DFT results

Formula	Space group	Functional	Shortest bromine-tantalum distance [Å]	Shortest Ta-Ta interatomic distance [Å]
Br$_{7}$Ta$_{3}$	No. 64	rev-vdW-DF2	2.587	2.859